First-principles data

AsPu (space group Fm3̄m) by r²SCAN -> average volume per atom 26.5 Å³/atom
NiO₃Sr (space group C2/m) by r2SCAN+U -> magnetization M 0.00 μ_B/atom
Se in Al30Ga16B2N48 at −1% strain by HSE (32% exact exchange) -> ΔE_mix (unstrained binary reference) 99 meV per cation
LaY (space group P4/nmm) by GGA-PBE -> D_calc 5.42 g/cm3, energy above the lowest-energy combination of other phases 29 meV atom⁻¹, E_coh per atom 4.18 eV per atom, electronic density of states at the Fermi level N(EF) 1.64 per eV per atom
Ba2Pd2In (space group C2/c) by r²SCAN -> average volume per atom 28.3 Å³/atom
AlAs/In₂PAs (cation first, ε = +0.5% in In₂PAs) by GGA-PBEsol -> magnitude of the barrier strain 5.95 %
CsHg (space group R3̄m) by r2SCAN+rVV10 -> sliding energy barrier 0.16 meV/Å², interlayer sliding barrier (at the harder gap if there are two) 0.16 meV/Å²
KPb₃Pd₅ (space group P4/mmm) by r²SCAN -> average volume per atom 22.8 Å³/atom
BaSc₂Se₄ (space group Pnma) by r2SCAN+rVV10 -> magnetization M 0.00 μ_B/atom
Cu-doped CdTe (10^18.5 cm⁻³) grown at 700 °C with an anion share of 0.9 by HSE (33% exact exchange) with PBEsol spin-orbit shift -> acceptor level measured from the valence-band edge 0.100 eV
BaCo₂Ge₂ (space group I4/mmm) by GGA-PBE -> formation enthalpy -0.38 eV per atom
orthorhombic Ca2Si (space group Pnma) by DD-r2SCANH -> excess of the smallest direct bandgap over the fundamental bandgap at the DD-r2SCANH level 0.00 eV